First-principles data

compound; symmetry; system; method; remark; result
Cs2Rh2NiS4(110) slab; No. 69; 5.1 Å thick layer; DFT-PBEsol; -; surface energy 0.8 J/m2
Sc2CrPt9; No. 123; point defect Ta_Sc, site fraction 1/4; DFT-PBEsol; -; substitution energy E_sub 1.0 eV
CsNaC2; Pbcm; -; DFT (r2SCAN); -; "calculated largest spacing between adjacent energy levels near the Fermi level 3.635 eV; calculated E_gap (HOMO-LUMO) 3.635 eV"
Ru5CoAl6; No. 123; neutral point defect V_Ru (site 1 of 3), 24-atom supercell; hybrid DFT (HSE06); -; D(E) averaged from about 0.4 eV below to about 0.4 eV above EF 0.490 states/eV per atom
LiBa2RuO6; No. 166; -; N12; -; "D(E) averaged from about 0.4 eV below to about 0.4 eV above EF 0.514 states/eV per atom; spin polarization near EF 31.53 %; largest atomic spin magnetic moment 0.623 μB"
Bi2Sb2Te3; R-3m; neutral Sb vacancy, 28-atom cell, from the pure elements; rev-vdW-DF2; -; ΔEf 1.1 eV
NbVO5; Pnma; Zr substituting for Nb, 1 in 4; SCAN+rVV10; doubtful: it includes the strain energy of another functional's geometry; substitution energy E_sub 0.4 eV
MnAl; -; (100) slab, thickness: approx. 8 Å, indexing: ordered cell, substitution: Ga for outermost Al; DFT (LDA); -; "D(E) averaged from about 0.2 eV below to about 0.2 eV above EF 0.803 states/eV per atom; spin polarization near EF -32.92 %; largest atomic spin magnetic moment 2.564 μB"